Calculated properties

Within DFT (r2SCAN), CaNi2AlSi (space group I-4m2) is found to have a calculated Eg of 0.00 eV.

ordered Hf0.8Ti0.2S0.2Se1.8 (space group P3m1) was studied in sX-LDA, where its calculated Eg (direct) equals 0.792 eV.

Within PBEsol+DMFT, CrMn2Co (space group Fm-3m) (biaxially strained by +2.4% in the (110) plane) is found to have a long-time d-shell moment in the paramagnet (maximum over sites) of 1.854 μ_B, a largest unscreened (instantaneous) d-shell local moment of 2.655 μ_B and a mass enhancement factor of 3.338.

Within hybrid DFT (HSE06), BaBiSe2F (space group P4/nmm) (+0.5% uniaxial strain along [110]) is found to have a volume of 27.2 A^3/atom.

Cu2HgSnSTe3 (space group Cm) (uniaxial strain ∥ [010]: +1%) was studied in DFT (PBEsol), where its volume equals 27.2 A^3/atom.

Within DFT (LDA), VCu (space group P4/mmm) is found to have an enthalpy of formation of 0.11 eV atom⁻¹.

Mg2Sc2O5 (space group P6_3/mmc) (uniaxial strain ∥ [1-100]: -1.5%) was studied in SevenNet-l3i5 (machine-learned potential), where its volume equals 12.5 A^3/atom.

Ba2MnB2O6 (space group C2/m) (spins alternating (001) planes) was studied in DFT (PBEsol), where its net spin moment equals 0.00 μB/atom.

Within OFR2, Hf5In2Sn (space group I4/mmm) (remark: doubtful: it includes the strain energy of another functional's geometry) is found to have an enthalpy of formation of -0.27 eV atom⁻¹.

TiCu5 (space group F-43m) (+1.5% uniaxial strain along [110], other dimensions held) was studied in DFT (r2SCAN), where its mean NN distance equals 2.501 Å, its shortest Ti nearest-neighbour distance equals 2.778 Å and its first-shell Ti bond distance (max.) equals 2.930 Å.

SrNi2Ga5 (space group Immm) was studied in DFT (PBEsol), where its calculated Eg equals 0.00 eV.

Sr2CuSb2O8 (space group C2/m) was studied in DFT (PBEsol), where its enthalpy of formation equals -1.70 eV atom⁻¹.

Ag2CdSiSSe3 (space group Cm) was studied in M06, where its calculated Eg (direct) equals 2.103 eV.

Within DFT (PBEsol), Cs2TlCl3 (space group Immm) is found to have an enthalpy of formation of -1.66 eV atom⁻¹.

ordered SnPbSe0.25S0.25Te1.5 (space group P-1) was studied in DFT (r2SCAN), where its volume equals 31.8 A^3/atom.

Ir2PtNiSi4 (space group Amm2) was studied in WC, where its DOS near EF (about ±0.2 eV) equals 0.296 states/eV per atom.

Within DFT (r2SCAN), La4Zn3 (space group R-3) is found to have a DOS near EF (about ±0.4 eV) of 1.064 states/eV per atom, a Hill-averaged shear modulus GH of 14.16 GPa, a polycrystalline Young's modulus (Hill) of 38.31 GPa, an elastic stiffness constant C11 of 66.79 GPa, an elastic stiffness constant C12 of 32.65 GPa and an elastic stiffness constant C13 of 30.01 GPa.

vanadium ditelluride (space group P6_3mc) was studied in DFT (LDA), where its DOS near EF (about ±0.2 eV) equals 0.819 states/eV per atom, its spin polarisation in the vicinity of the Fermi level equals 36.39 % and its maximum site-projected spin moment equals 1.075 μ_B.

Within PET-OMat-S (machine-learned potential), ordered Mg0.5Cd0.5SnO2 (space group Cmmm) is found to have a Hill-averaged shear modulus GH of 33.39 GPa, a polycrystalline Young's modulus (Hill) of 89.27 GPa, a Hill-averaged Poisson ratio of 0.337, a longitudinal wave velocity of the polycrystalline aggregate of 4.646 km/s, a transverse acoustic velocity vT in polycrystalline form of 2.305 km/s and a θD from elastic constants of 316.1 K.

Within hybrid DFT (HSE06), Rb2KNb3O9 (space group P3m1) (6 GPa) is found to have a strong-absorption edge at α = 10 × 10⁴ cm⁻¹ of 4.681 eV, a reflectance at 589 nm of 13.54 %, a refractive index at 589 nm of 2.164, a 589 nm extinction coefficient of 0.000, a refractive index at 193 nm of 2.402 and a 193 nm extinction coefficient of 1.206.

Within PBEsol+DMFT, Zn3CrO6 (space group R3) is found to have a long-time d-shell moment in the paramagnet (maximum over sites) of 0.000 μ_B and a largest unscreened (instantaneous) d-shell local moment of 1.720 μ_B.

Rb2LiAlH6 (space group Fm-3m) was studied in DFT (PBEsol), where its effective mass of electrons equals 0.46 m₀.

Sc3InSe3S3 (space group R3) was studied in DFT (r2SCAN), where its calculated Eg (direct) equals 1.960 eV.

Within DFT (PBEsol), TiCoSi (space group P-62m) (biaxially strained by -4.5% in the (10-10) plane) is found to have a volume of 12.0 A^3/atom.